beta-Si3N4, P substitutional on Si next to a Ti substitutional on Si, charge -2, spin 1/2, about C1 symmetry, nucleus: N with 1 P at 1.66 Å, 1 Si at 1.69 Å and 1 Ti at 1.94 Å, 1.94 Å from the atom with the most spin | r²SCAN on HSE06 geometries | quadrupole coupling eQVzz/h of ¹⁴N: 2.26 MHz | net spin on the atom (in its Voronoi cell): 0.019 electrons
AlN(0001), with three F for every four top Al atoms, surface F atom (bonded to Al; 0.1 Å below the adsorbate-free surface's top heavy atom; one of 4 alike) beside intact adsorbed PH3, coverage 1.00 per nm² | r²SCAN ΔSCF on r²SCAN+rVV10 geometries (remark: its lab check passed, but had no case like this; the slab has an unscreened polarization field; the slab's own field lowers the top's lines by roughly 0.55 eV against the substrate's; a bond of the surface opens) | core-level F 1s binding energy (from the vacuum level of the adsorbate-free surface, calibrated to one measured line): 690.53 eV
wurtzite-type AlN with magnesium substituted on 16.7% and silicon on 16.7% of the cation sites, (0001) film at -3% biaxial strain, one quasi-random Al32Mg8Si8N48 cell, uniform polarization reversal through the layered hexagonal structure | HSE06 on r²SCAN+rVV10 geometries | computed band gap (at the transition state): 4.1 eV
an extra F atom in amorphous Ta50Si20N30, in one cell, at the highest saddle of the easiest endless path, with nearby atoms Ta 2.02, Ta 2.27, N 2.36 Å away, without zero-point energy | r2SCAN (remark: not checked against measurements; for H in metallic glasses such barriers are mostly above the measured ones; a learned potential made the glass) | activation energy of permeation (per atom, from F2 gas): -0.63 eV
gaseous Zr(NHMe)(NMe2)3, name: tris(dimethylamido)(methylamido)zirconium | PBE0-D3(BJ)//ωB97X-D3(BJ) (remark: not checked against measurements) | vertical ionization energy: 7.03 eV | adiabatic ionization energy: 6.61 eV
water-induced Si–C bond rupture facilitated by aqueous NH3 in the organosilicate low-k model compound Si(OH)F2-CH3, 3 further explicit waters, etchant at 1 mol/L, associative path | r²SCAN-D4/SMD//B3LYP-D4 (remark: this method missed its lab check) | Gibbs energy of the reactant complex relative to the separated reactants (25 °C): 0.9 kJ/mol | Gibbs energy of the first transition state relative to the separated reactants (Si-O forms and H transfer, 25 °C): 39.1 kJ/mol | Gibbs energy of the intermediate relative to the separated reactants (adduct, 25 °C): 2.9 kJ/mol | Gibbs energy of the second transition state relative to the separated reactants (Si-C breaks and H transfer, 25 °C): 128.3 kJ/mol | Gibbs energy of the product complex relative to the separated reactants (25 °C): -91.1 kJ/mol
amorphous In-Ga-Zn oxide (In:Ga:Zn = 3:1:1), O atom (of a hydroxyl; neighbours In at 2.17 Å (which has 6 O), In at 2.23 Å (5 O); H at 0.986 Å; 0.99 Å from the defect) at interstitial H (charge -1; as a hydroxyl; nearest metals In at 2.7 Å, In at 2.7 Å, In at 2.7 Å, In at 2.8 Å and Ga at 3.1 Å) | LAK ΔSCF on r²SCAN geometries (remark: a learned potential made the glass; metals trap two of the electrons, and in HSE06 such forms are almost never as stable as charge +1; includes a lasting rearrangement of the glass; without the cell's charged background, about 0.2 eV higher per unit of positive charge) | core-level O 1s binding-energy shift (relative to its element's mean in the defect-free film): 0.92 eV
TaN [P-62m], Cu migration by the vacancy mechanism, on Ta's site, paired with a vacancy of Ta | r2SCAN (remark: not checked against measurements; activation energies built on it missed their lab check) | migration barrier (along [001]): 3.59 eV | upper bound on the migration barrier (within the (001) plane): 4.01 eV | upper bound on the migration barrier (in all three dimensions): 4.44 eV | top of the highest hop in which the guest moves (above the lowest guest-vacancy pair): 0.67 eV
non-crystalline HfO2 with 6.7 surface OH per nm², reaction O-H* + O-HfCl3* → (O)2HfCl2* + HCl (later ligand exchange; following O-H* + HfCl4 → O-HfCl3* + HCl; the grafted Hf is bonded to one O and one OH of the surface), 1.19 nm² cell | ωB97M-V//r²SCAN+rVV10 (remark: not checked against measurements; may be largely strain; one patch of a glass that a learned potential made) | reaction energy (to the separated products): 1.19 eV | reaction energy (to the adsorbed products, before desorption): 0.80 eV | desorption energy of the gaseous product: 0.39 eV
amorphous InGaZnO4 of low density (5.53 g/cm³), O atom (of a hydroxyl; neighbours In at 2.19 Å (which has 6 O), In at 2.20 Å (6 O), Zn at 2.27 Å (4 O); H at 0.981 Å; 0.98 Å from the defect) at interstitial H (charge +1; as a hydroxyl; nearest metals In at 2.6 Å, In at 2.6 Å, Zn at 2.8 Å, Ga at 3.0 Å and Ga at 3.0 Å), 1 eV broadening, energy scale calibrated to ZnO's measured peak | LAK with a full core hole on r²SCAN geometries (remark: such values missed their lab check; a learned potential made the glass) | onset of the O K-edge absorption (where the cross-section reaches 0.25 Mb): 533.62 eV | centroid of the O K-edge absorption (over 528 to 548 eV): 538.96 eV | peak energy of the O K-edge absorption (1st of 2 peaks): 535.9 eV | peak energy of the O K-edge absorption (2nd of 2 peaks): 542.0 eV
amorphous ternary oxide containing indium and gallium in a mole ratio of 2 to 1, O atom (neighbours Ga at 2.02 Å (which has 5 O), Ga at 2.02 Å (5 O), In at 2.11 Å (5 O), In at 2.36 Å (6 O); 3.03 Å from the defect) at an O vacancy (charge 0; the missing O was bonded to 2 In and 2 Ga; nearest metals In at 1.8 Å, Ga at 1.8 Å, In at 2.1 Å, Ga at 2.3 Å and Ga at 3.7 Å) | r2SCAN (remark: such values missed their lab check; a learned potential made the glass) | quadrupole coupling C_Q of ¹⁷O: -2.30 MHz | field-gradient asymmetry η: 0.54
reaction Ni(EtCp)2* → Ni(cyclo[C(CHCH3)CHCHCHCH])(EtCp)* + H* on Ni/Si-terminated NiSi(111) precovered with 3.9 CH3 per nm², 1.54 nm² cell | optB88-vdW//rev-vdW-DF2 (remark: the same calculation in rev-vdW-DF2 missed its lab check on clean surfaces' barriers) | activation barrier from the adsorbed reactant: 0.95 eV | energy of the transition state less that on the clean surface, both relative to the gas: 0.51 eV
As2 Se3 [C2/m], Au substitutional on As, on the 4i site with 3 Se neighbours at a mean 2.47 Å, in the growth that favours it most, with chemical potentials relative to the elements of -0.18 eV for Au and -0.31 eV for As | r²SCAN+rVV10 with HSE06 band edges (remark: a lower state may be missing; not checked against measurements) | formation energy with Fermi level at valence band top (charge +2): 0.55 eV | formation energy with Fermi level at valence band top (charge +1): 0.93 eV | formation energy with Fermi level at valence band top (charge 0): 1.00 eV | formation energy with Fermi level at valence band top (charge -1): 1.49 eV | formation energy with Fermi level at valence band top (charge -2): 1.73 eV | formation energy with Fermi level in mid gap: 0.67 eV
dissociation of adsorbed HCOOH into HCOO* and H* on Ru(0001) carrying 0.6 p-cymene per nm², 1.59 nm² cell, cymene: p-cymene | harmonic transition-state theory on r²SCAN+rVV10//rev-vdW-DF2 (remark: the same calculation in rev-vdW-DF2 missed its lab check on clean surfaces' barriers) | log10 of the forward rate constant in s⁻¹ (200 °C): 12.1 | log10 of the forward rate constant in s⁻¹ (300 °C): 12.3 | log10 of the forward rate constant in s⁻¹ (400 °C): 12.5 | log10 of the backward rate constant in s⁻¹ (300 °C, per site at unit coverages): 1.3
gaseous Sn(CF3), name: (trifluoromethyl)tin | binary-encounter-Bethe (BEB) theory on G0W0 levels//ωB97X-D3(BJ) (remark: not checked against measurements) | electron-impact ionization rate coefficient (Maxwellian electrons, kT = 2 eV): 5.7e-16 m³/s | electron-impact ionization rate coefficient (Maxwellian electrons, kT = 3 eV): 3.1e-15 m³/s | electron-impact ionization rate coefficient (Maxwellian electrons, kT = 5 eV): 1.5e-14 m³/s | electron-impact ionization rate coefficient (Maxwellian electrons, kT = 10 eV): 6.5e-14 m³/s
ZB InP, Si substitutional on In next to a P vacancy, charge +1, spin 1/2, about Cs symmetry, nucleus: Si with 3 P at 2.28 Å, part of the defect and with the most spin | PBEsol on HSE06 geometries | net spin on the atom (in its Voronoi cell): 0.436 electrons